First-principles data

GGA-PBEsol gives the band of the rock of CH3 bonded to N (mixed with the antisymmetric N-C stretch of CH3 bonded to N; the 2nd highest in wavenumber of 3 such; 8 modes per cell) at the reacting site before the step O-Mo(NMe2)3* → O-MoH(NMe2)2* + MeN=CH2 (earlier: Mo(NMe2)4 binds at O-H and loses NMe2 as HNMe2) on α-cristobalite SiO2(101) with 4.9 single silanols per nm² (1.6 nm² cell) (remark: such values missed their lab check in r2SCAN+rVV10) an intensity-weighted average harmonic wavenumber of 1024 cm-1. rev-vdW-DF2 predicts that Ir(MeCp)(chd) adsorbed on Ir(211) precovered with 7.7 CO per nm² (1.82 nm² cell, chd: 1,3-cyclohexadiene) (remark: this method missed its lab check on clean surfaces; an adsorbate's ring lies on the surface, and has nearly left its metal) has an Ead (negative = bound) of -1.73 eV. transition-state theory on rev-vdW-DF2//r2SCAN+rVV10 predicts that the reaction Cr(CO)6 → Cr(CO)5* + CO (neutral ligand's displacement) on α-Al2O3(0001), hydroxylated, 15.3 bridging OH groups/nm² (1.37 nm² cell) (remark: not checked against measurements; the saddle may be that of another motion) has a log10 of the number of barrier crossings per second per free site from the gas at 1 Torr, 100 °C of -15.8, a log10 of the number of barrier crossings per second per free site from the gas at 1 Torr, 200 °C of -12.0, a log10 of the number of barrier crossings per second per free site from the gas at 1 Torr, 300 °C of -9.5, a log10 of the number of barrier crossings per second per free site from the gas at 1 Torr, 400 °C of -7.7, a log10 of the surface reaction rate constant in s⁻¹, starting from the adsorbed state, at 100 °C of -8.3 and a log10 of the surface reaction rate constant in s⁻¹, starting from the adsorbed state, at 200 °C of -3.7. binary-encounter-Bethe (BEB) theory on G0W0 levels//ωB97X-D3(BJ) gives gaseous HOBr (name: hypobromous acid) (remark: not checked against measurements) a 12 eV total electron ionisation (EI) cross-section of 0.217 Å², a 15 eV total electron ionisation (EI) cross-section of 0.914 Å², a 20 eV total electron ionisation (EI) cross-section of 2.26 Å², a 30 eV total electron ionisation (EI) cross-section of 4.12 Å², a 50 eV total electron ionisation (EI) cross-section of 5.68 Å² and a 70 eV total electron ionisation (EI) cross-section of 6.03 Å².